Zr₆CN [P3̄1c, no. 163] / DFT-r2SCAN / wavelength at the reflectance minimum 740 nm / reflectance at the dip 51 %
Fe₃Co₂Pt₃ [Immm, no. 71] / DFT-r2SCAN / computed VBM–CBM gap 0.0 eV
TlAg2AsS4 [I222] / DFT-r2SCAN / abs(CQ) for As 6.12 MHz / As NQR frequency ν_NQR (highest line) 3.09 MHz / EFG Vzz (S) 20.1 ×10²¹ V/m² / electric field gradient asymmetry η at the sulfur nucleus 0.39 / abs(CQ) for S 33.8 MHz / S NQR frequency ν_NQR (highest line) 17.3 MHz
TiNiPt₂ [P4/mmm, no. 123] / DFT-r2SCAN / C11 368 GPa / C12 187 GPa / C13 180 GPa / C33 357 GPa / C44 140 GPa / C66 161 GPa
Zr₃Fe₄Si₄ [Immm, no. 71] / DFT-r2SCAN / shortest Fe–Si distance 2.37 Å / shortest Zr–Si distance 2.77 Å
EuOsRhB₂ [F222, no. 22] / DFT-r2SCAN / Os magnetic moment -0.06 μ_B / Rh magnetic moment -0.03 μ_B
KTl [Cmce, no. 64] / DFT-r2SCAN / hydrostatic pressure coefficient of the energy gap -110 meV/GPa / computed hydrostatic deformation potential of the gap (dE_g/dlnV) 1.29 eV / computed logarithmic volume derivative of the minimum direct bandgap 1.21 eV / K 11.7 GPa
Fe₂(TeO₃)₃ [Pnma, no. 62] / r2SCAN+U / maximum sphere-projected spin moment 3.93 μ_B / altermagnetic stabilisation energy, min E_other − min EAM -2.9 meV per magnetic atom; vs measured: Fe2(TeO3)3 (phase not stated): ordered moment 4.6 μB (for Fe, helical structure, plane normal along c, neutron diffraction)
C6H10Cl6O2 [P21/c] / r2SCAN+SOC / valence-band spin-splitting energy 0.00 meV / spin-splitting parameter α of the valence band 0.00 eV Å / spin-splitting energy ΔE (CB) 0.00 meV / spin-splitting strength α in the conduction band 0.00 eV Å
Na₅ReN₄ [Pmmn, no. 59] / r2SCAN shifted to the HSE06 gap / threshold energy for direct absorption of 1 per micrometer 3.50 eV / computed optical absorption onset relative to Eg 0.36 eV / threshold energy for direct absorption of 10 per micrometer 3.89 eV / direct absorption coefficient at 589 nm 0.00 per μm / ideal solar cell efficiency η (thickness L = 0.5 μm, direct absorption) 1.2 %
MnFeTe₄ [P2/m, no. 10] / r2SCAN+rVV10 / Mn magnetic moment 3.67 μ_B / Fe magnetic moment 2.60 μ_B
C₁₀H₇BF₂N₂O₂ [P1̄, no. 2] / r2SCAN+rVV10 / C11 21.7 GPa / C12 13.2 GPa / C13 13.1 GPa / C22 13.3 GPa / C23 11.6 GPa / C33 25.5 GPa
ScZrAu₂ [P4/mmm, no. 123] / DFT-r2SCAN / CIELAB lightness 72 / a* (CIELAB colour) 4 / CIE 1976 b* coordinate 16 / metric chroma C*ab 17
Ca2FeAlPO3 [P4/nmm] / DFT-HSE06 / computed minimum direct band gap 1.09 eV
KSn₂P₂ [R3̄m, no. 166] / r2SCAN+rVV10 / ΔEf -0.3 eV/atom
SnBiP2 [R-3m] / DFT-r2SCAN / C11 126 GPa / C12 47.1 GPa / C13 57.6 GPa / C33 124 GPa / C44 55.2 GPa / C14 15.9 GPa
VSiP [C2/m, no. 12] / DFT-r2SCAN / absorption cross section per unit volume of a small sphere in water from 400 to 700 nm 6.0 μm²/μm³ / absorption cross section per unit volume of a small sphere in water from 700 to 1350 nm 1.7 μm²/μm³
LiEuH3 [Pm-3m] / DFT-r2SCAN / C11 118 GPa / C12 13.9 GPa / C44 52.8 GPa
CrO₂ [Pnma, no. 62] / r2SCAN+U / real permittivity ε′ at 633 nm 0.82 / dielectric loss factor ε″ at 633 nm wavelength 3.1
HfCo₄Cu [F4̄3m, no. 216] / DFT-r2SCAN / number of 5d electrons per hafnium atom in filled states 3.3 / occupied Hf 5d band centre relative to EF -2.90 eV / number of 3d electrons per cobalt atom in filled states 7.8 / occupied Co 3d band centre relative to EF -2.82 eV / number of 3d electrons per copper atom in filled states 9.7 / occupied Cu 3d band centre relative to EF -2.97 eV
Sr₃MgSi₂O₈ [C2/c, no. 15] / DFT-r2SCAN / me* (DOS) 0.45 m₀ / effective density of states in the conduction band at 300 K 7.5e+18 per cm³ / gap to the next-higher conduction band 0.69 eV / hole mass 7.1 m₀ / m*_DOS,h 8.0 m₀ / 300 K effective density of valence-band states NV 5.7e+20 per cm³
LaCu₄Ge₂ [Cmmm, no. 65] / DFT-r2SCAN / unscreened Drude ħω_p 5.67 eV / unscreened plasma energy (minimum over polarisation directions) 5.17 eV / first (lowest) plasmon energy 14.45 eV / plasmonic FOM (−Re ε/Im ε) at 633 nm 0.15 / fraction of incident sunlight absorbed by an opaque specimen 39 % / visible transmittance T_vis at a film thickness of 10 nm 31 %
K₂H₇P₃O₉ [P1̄, no. 2] / DFT-r2SCAN / ratio of bulk to shear moduli (K/G) 2.23 / longitudinal acoustic velocity 3.87 km s⁻¹ / shear wave velocity 2.05 km s⁻¹ / mean sound speed 2.29 km s⁻¹ / Debye characteristic temperature 294 K / κL,min 0.82 W/(m K)
Sr₂ZrTe₄ [Pbam, no. 55] / r2SCAN+rVV10 / mh* along b 0.37 m₀ / hole effective mass along [001] 0.42 m₀ / effective mass of holes in the a direction 0.88 m₀
Ag2ThBr8 [C2/m] / r2SCAN+rVV10 / closest Br–Br contact distance 2.35 Å / shortest Ag–Br distance 2.62 Å / shortest Th–Br distance 2.84 Å
LiBiTi₂O₆ [R3, no. 146] / DFT-r2SCAN / hole eff. mass (ab plane) 4.0 m₀ / hole effective mass along [001] 1.5 m₀
BaAuGa₃ [I4mm, no. 107] / DFT-r2SCAN / G 31.7 GPa / tensile modulus 81.3 GPa / Poisson's ratio 0.28 / mass density 7.98 g/cm^3 / K 62.2 GPa / universal anisotropic index 0.31
BaNi2Sn2 [C2/m] / DFT-r2SCAN / ΔEf -0.4 eV/atom
Sr₂Pt₄Ge₃Si [P4̄m2, no. 115] / DFT-r2SCAN / C11 174 GPa / C12 56.2 GPa / C13 98.1 GPa / C33 160 GPa / C44 46.2 GPa / C66 10.1 GPa
La8Ge5Bi [I-4] / DFT-r2SCAN / N(EF) with SOC 0.62 per eV per atom
C₄H₈CuF₂N₂O₂ [P2₁/c, no. 14] / r2SCAN+rVV10 / net magnetization 0.0 μB per atom
CaRh₄B₄ [P4₂/n, no. 86] / DFT-r2SCAN / Im ε_inter at ħω = 0.5 eV 15 / Im ε_inter at ħω = 0.75 eV 12 / Im ε_inter at ħω = 1 eV 21 / Im ε_inter at ħω = 1.25 eV 21 / Im ε_inter at ħω = 1.5 eV 20 / Im ε_inter at ħω = 2 eV 20